{"compound": "RbZr2(PO4)3", "space_group": "R-3c", "system": "Cl on O's site, site 36f at 0.05 0.21 0.2, in the growth that favours it most", "method": "r2SCAN with HSE06 band edges", "formation energy with Fermi level in mid gap [eV]": 1.27}
{"compound": "bismuth zinc vanadium oxide (BiZn2VO6)", "space_group": "P-1", "system": "(001) facet, terminated by O (out of VO2) over VO (out of VO2) and O", "method": "r2SCAN meta-GGA", "tensile surface stress averaged over directions [N/m]": 1.1}
{"compound": "ZrSiO4", "space_group": "I41/amd", "system": "Au migration by the interstitial mechanism, zircon-type, charge +1", "method": "HSE06 hybrid DFT", "migration barrier (along [0 0 1]) [eV]": 0.15}
{"compound": "K4(H6TeO6)(P4O12)·2H2O", "space_group": "C2/c", "system": "(001) facet, terminated by H over O, KHO (out of KH2O3) and OP, from the bulk band edges", "method": "r2SCAN meta-GGA", "electron affinity [eV]": 2.46}
{"compound": "baddeleyite-type hafnium(IV) oxide", "system": "Si-Y pair (Si_Hf–Y_Hf)", "method": "HSE06 hybrid DFT", "remark": "some electrons of Si_Hf–Y_Hf(-3) may be the host's own; some electrons of Si_Hf(-2) may be the host's own", "binding energy (positive if they attract) (Fermi level at the conduction band's bottom) [eV]": -0.15}
{"compound": "diamond cubic elemental silicon", "system": "Pt on a lattice site", "experiment": "Si (Fd-3m): defect level above the valence band = 0.32 eV (for Pt, deep donor), defect level below the conduction band = 0.85 eV (for Pt, donor), defect level above the valence band = 0.34 eV (for Pt, acceptor, assignment uncertain), defect level below the conduction band = 0.23 eV (for Pt, acceptor, -/0, substitutional)", "method": "r2SCAN with HSE06 band edges", "transition level above valence band (+1/0) [eV]": 0.36, "transition level below conduction band (+1/0) [eV]": 0.79, "transition level above valence band (0/-1) [eV]": 1.04, "transition level below conduction band (0/-1) [eV]": 0.10}
{"compound": "cubic indium monophosphide", "space_group": "F-43m", "system": "Cd-Sn pair (Cd_In–Sn_In)", "method": "HSE06 hybrid DFT", "binding energy (positive if they attract) (Cd_In(-1) + Sn_In(+1) → Cd_In–Sn_In(0)) [eV]": 0.31}
{"compound": "ThCr2Si2-type LaCo2Si2", "system": "(103) facet, terminated by Co over Si", "method": "r2SCAN meta-GGA", "work function [eV]": 3.64}